Computed values

Q: What does HSE06 hybrid DFT give for a vacancy of Si next to interstitial H in diamond cubic Si (Fd-3m) (charge -1, spin 1, about C3v symmetry, nucleus: Si with 3 Si at 2.34 to 2.37 Å, with the most spin, mean of 3 alike) (remark: the ground state is unsure)?
A: The spin density integrated over the atom's Voronoi cell is 0.359 electrons, the site-projected net spin of s character (PAW sphere) is 0.051 electrons, the p-projected spin magnetization within the atom's PAW sphere is 0.117 electrons and the Nd↑ − Nd↓ in the atom's PAW sphere is 0.001 electrons.

Task: estimate the PBEsol on HSE06 geometries result for a fluorine atom occupying a carbon lattice site complexed with a phosphorus atom occupying a silicon lattice site in 4H-SiC (P6_3mc) (4H polytype, charge +1, spin 1/2, on the hexagonal site of Si and the quasi-cubic site of C, about C1 symmetry, nucleus: Si with 3 C at 1.86 to 1.88 Å, with the most spin).
Answer: spin density integrated over the atom's Voronoi cell 0.338 electrons

Q: What does PBEsol on HSE06 geometries give for a gallium atom occupying a tin lattice site in rutile SnO2 (charge 0, spin 1/2, about C2v symmetry, nucleus: Sn with 6 O at 2.05 to 2.09 Å, 4.75 Å from the atom with the most spin)?
A: The spin density integrated over the atom's Voronoi cell is -0.001 electrons.

Task: estimate the HSE06 hybrid DFT result for a boron atom occupying a silicon lattice site complexed with a magnesium atom occupying a silicon lattice site in α-quartz SiO2 (P3_221) (charge 0, spin 1/2, about C1 symmetry, nucleus: Si with 4 O at 1.60 to 1.61 Å, 3.59 Å from the atom with the most spin).
Answer: spin density integrated over the atom's Voronoi cell 0.000 electrons

Task: estimate the r2SCAN on HSE06 geometries result for C on Si's site next to interstitial H in beta-Si3N4 (P63/m) (charge 0, spin 1/2, about Cs symmetry, nucleus: N with 1 C at 1.44 Å and 2 Si at 1.77 Å, 1.44 Å from the atom with the most spin) (remark: this charge is never the stable one).
Answer: spin density integrated over the atom's Voronoi cell 0.076 electrons

Task: estimate the DD-PBE0 on HSE06 geometries result for a cobalt atom occupying a zinc lattice site in ZnO (charge +1, spin 2, about Cs symmetry, nucleus: Co with 4 O at 1.86 to 1.89 Å, part of the defect and with the most spin).
Answer: spin density integrated over the atom's Voronoi cell 3.127 electrons

Task: estimate the r2SCAN on HSE06 geometries result for a germanium-site vacancy in rutile GeO2 (charge -2, spin 1, about Ci symmetry, nucleus: O with 2 Ge at 1.90 Å, with the most spin, mean of 2 alike).
Answer: spin density integrated over the atom's Voronoi cell 0.800 electrons

Q: What does PBEsol on HSE06 geometries give for a carbon atom occupying an oxygen lattice site in monoclinic HfO2 (P2_1/c) (charge +3, spin 1/2, on the O site with 3 Hf at a mean 2.08 Å, about C1 symmetry, nucleus: Hf with 7 O at 2.07 to 2.20 Å, 2.91 Å from the atom with the most spin)?
A: The spin density integrated over the atom's Voronoi cell is 0.011 electrons.

Task: estimate the DD-PBE0 on HSE06 geometries result for an oxygen-site vacancy in cubic Y2O3 (charge -1, spin 1/2, about C1 symmetry, nucleus: Y with 5 O at 2.28 to 2.30 Å, 4.0 Å from the atom with the most spin).
Answer: spin density integrated over the atom's Voronoi cell 0.116 electrons

Task: estimate the DD-PBE0 on HSE06 geometries result for a magnesium atom occupying a gallium lattice site in monoclinic Ga2O3 (charge +1, spin 1, on the Ga site with 6 O at a mean 2.00 Å, about C1 symmetry, nucleus: Ga with 4 O at 1.82 to 1.90 Å, 4.3 Å from the atom with the most spin, mean of 2 alike).
Answer: spin density integrated over the atom's Voronoi cell -0.004 electrons

Q: What does DD-PBE0 on HSE06 geometries give for a vacancy of O next to interstitial H in HfZrO4 (Pc) (polar orthorhombic phase, Hf and Zr in alternate (001) planes, charge -2, spin 1/2, on the O site with 1 Hf and 2 Zr at a mean 2.11 Å, about C1 symmetry, nucleus: Zr with 1 H at 2.10 Å and 6 O at 2.10 to 2.75 Å, 3.17 Å from the atom with the most spin)?
A: The spin density integrated over the atom's Voronoi cell is 0.270 electrons.

Task: estimate the HSE06 hybrid DFT result for an oxygen-site vacancy in rutile TiO2 (charge 0, spin 1, about C1 symmetry, nucleus: Ti with 6 O at 1.98 to 2.05 Å, 5.45 Å from the atom with the most spin).
Answer: spin density integrated over the atom's Voronoi cell 0.692 electrons, site-projected net spin of s character (PAW sphere) 0.006 electrons, p-projected spin magnetization within the atom's PAW sphere 0.006 electrons and Nd↑ − Nd↓ in the atom's PAW sphere 0.676 electrons

Q: What does HSE06 hybrid DFT give for a chlorine atom occupying an oxygen lattice site in monoclinic ZrO2 (charge 0, spin 1/2, on the O site with 3 Zr at a mean 2.09 Å, about C1 symmetry, nucleus: Zr with 6 O at 2.10 to 2.27 Å and 1 Cl at 2.44 Å, with the most spin)?
A: The spin density integrated over the atom's Voronoi cell is 0.392 electrons, the site-projected net spin of s character (PAW sphere) is 0.029 electrons and the Nd↑ − Nd↓ in the atom's PAW sphere is 0.291 electrons.

Task: estimate the r2SCAN on HSE06 geometries result for a carbon self-interstitial complexed with interstitial hydrogen in cubic diamond (C) (charge 0, spin 1/2, about Cs symmetry, nucleus: C with 3 C at 1.32 to 1.42 Å, part of the defect and with the most spin).
Answer: spin density integrated over the atom's Voronoi cell 0.671 electrons

Task: estimate the PBEsol on HSE06 geometries result for a carbon atom occupying a nitrogen lattice site in sinoite (Si2N2O) (charge 0, spin 1/2, about C1 symmetry, nucleus: Si with 1 O at 1.63 Å, 2 N at 1.72 to 1.73 Å and 1 C at 1.80 Å, 1.8 Å from the atom with the most spin, mean of 2 alike).
Answer: spin density integrated over the atom's Voronoi cell 0.017 electrons

Task: estimate the DD-PBE0 on HSE06 geometries result for a vacancy of O in hexagonal La2O3 (P-3m1) (charge -1, spin 1/2, on the O site with 6 La at a mean 2.73 Å, about C3v symmetry, nucleus: La with 7 O at 2.31 to 2.75 Å, 3.98 Å from the atom with the most spin, mean of 3 alike) (remark: this charge is never the stable one; the defect's images may have set the spin's place).
Answer: spin density integrated over the atom's Voronoi cell 0.005 electrons